First-principles data

rev-vdW-DF2//r²SCAN+rVV10 predicts that the etch step (*Si)2(*SiCl)GeCl + Cl(g) → Ge-Cl-Si, with the radical bridging the two atoms whose bond has parted (Cl• breaking the Ge-Si dimer bond, from the Ge side; Ge in place of the reacting Si atom) on mono-Cl-terminated Si(100)-(2×1) (one Cl bonded to each dimer atom) (in-plane supercell area: 1.18 nm2) (remark: not checked against measurements; without the halogen atom's spin-orbit coupling) has an adsorption energy before reaction (negative if bound) of -0.47 eV. rev-vdW-DF2//r²SCAN+rVV10 gives the etch step (*O)3SiCl + HF(g) → (*O)3SiF + HCl(g) (HF replacing Cl) on chlorine-covered α-cristobalite SiO2(101) at 4.9 Cl atoms/nm² (lateral cell size: 1.63 nm²) (remark: not checked against measurements) an adsorption energy before reaction (negative if bound) of -0.21 eV, a reaction energy (from the separated reactants to the separated products) of -0.47 eV, a reaction energy (from the separated reactants to the adsorbed products, before desorption) of -0.66 eV and a desorption energy of the gaseous product of 0.18 eV.